Simulation summary

With RPBE//rev-vdW-DF2, we obtain for the reaction AlH3Cl* + MoO2Cl* → MoHO2Cl* + AlH2Cl* on Mo(110) (remark: this method puts whole depositions too far uphill; a bond is so stretched that an adsorbate may be little more than its pieces) a reaction energy with each species adsorbed separately of -0.50 eV. With rev-vdW-DF2, we obtain for the loss of one N atom from adsorbed CH2N to the Ru(10-15) surface, leaving CH2* and N* (remark: not checked against measurements) a reaction energy with each species adsorbed separately of -0.33 eV. With RPBE//rev-vdW-DF2, we obtain for SiH* → H* + Si* on CO-precovered Rh(111) (7.9 CO/nm²) (lateral cell area: 1.01 nm²) (remark: not checked against measurements) a reaction energy with each species adsorbed separately of 0.27 eV. Calculations on the etch step (*O)3Si(OH) + HF(g) + HF(g) → (*O)2SiF(OH) + *OH + HF(g) (HF breaking the Si-O back bond, with a second HF as the proton's relay) on SiO2 (amorphous, free surface OH: 1.4 nm⁻²) (Si site, reactant r(Si-O) = 1.62, 1.63, 1.65, 1.66 Å, rupture of the 1.66 Å bond, A_cell = 1.45 nm²) with HSE06-D3(BJ)//r2SCAN+rVV10 with a ωB97M-V cluster correction (remark: not checked against measurements; one patch of a glass that a learned potential made; one site of one small amorphous model; the surface is metastable, as it has a lower form) yield an overall reaction energy (isolated reactants to isolated products) of -2.01 eV, a reaction energy before product desorption (relative to isolated reactants) of -2.46 eV and a desorption energy of the gas-phase product of 0.45 eV.